Simulation summary

DFT-PBEsol predicts that BaSrHf2O6 in P4/mmm, #123 (-1% biaxial strain in the (100) plane) (remark: doubtful) has a hole conductivity effective mass (directional harmonic mean) of 1.181 m₀.
SCAN predicts that ordered Sn0.5Ge0.5O2 in P321, #150 (at 0.5 GPa) has a hole conductivity effective mass (directional harmonic mean) of 1.460 m₀.
DFT-r2SCAN predicts that SnGeSeTe in R3m, #160 (remark: doubtful) has a hole conductivity effective mass (directional harmonic mean) of 0.228 m₀.
DFT (LDA) gives Cd3ZnTe2Se2 in Cmm2 (+1.5% uniaxial strain along [010]) a hole conductivity effective mass (directional harmonic mean) of 0.124 m₀, an energy difference ΔE with respect to the unstrained lattice of 0.966 meV per atom and a longitudinal stress in uniaxial tension (+) or compression (−) of 0.769 GPa.
GFN1-xTB (tight binding) gives ZrSi7C8 in P3m1, #156 a hole conductivity effective mass (directional harmonic mean) of 1.455 m₀.
DFT-PBE gives MgZn2O3 in Imm2 (+1% uniaxial strain along [010]) (remark: doubtful) a hole conductivity effective mass (directional harmonic mean) of 0.657 m₀.
DFT-PBE predicts that Zr3Si5C8 in P-4, #81 (+0.5% biaxial strain in the (100) plane) has a hole conductivity effective mass (directional harmonic mean) of 0.727 m₀.
WC gives Sc4InN5 in R-3m (+1% biaxial strain in the (0001) plane) a hole conductivity effective mass (directional harmonic mean) of 0.580 m₀.
mBJ predicts that HfGe2SiO8 in Pmmm (on the lattice of HfSn2SiO8) has a hole conductivity effective mass (directional harmonic mean) of 2.480 m₀.
GLLB-SC gives rock-salt RbI in Fm-3m, #225 a hole conductivity effective mass (directional harmonic mean) of 1.411 m₀.
vdW-DF-cx gives ordered Sn0.75Si0.25O2 in R-3, #148 (+2% uniaxial strain along [11-20]) (remark: doubtful) a hole conductivity effective mass (directional harmonic mean) of 2.018 m₀.
DFT-r2SCAN predicts that Pb6Se5Te in P-6m2, #187 has a hole conductivity effective mass (directional harmonic mean) of 0.324 m₀.